DFT results

1. orthorhombic Mn5Co6Ga (Cmmm): MACE-MPA-0 (machine-learned potential) atomic volume 12 Å³ per atom
2. Cu2HfSSe2 (C2/m), +1.2% uniaxial strain along [010]: HSE atomic volume 20 Å³ per atom
3. orthorhombic AlB4Sb5 (Imm2): MACE-MPA-0 (machine-learned potential) softest optical mode frequency at q = 0 (negative if unstable) 64.67 cm-1
4. monoclinic Co6SiGe3 (Cm), under uniaxial strain of -1.2% in the [001] direction: GGA-PBEsol atomic volume 12 Å³ per atom